Calculations on Sc4Al3Cu [Im-3m] with DFT (PBEsol) (remark: doubtful: it includes the strain energy of another functional's geometry) yield an energy of mixing from ScCu and ScAl in the Pm-3m structure of 21.00 meV/atom.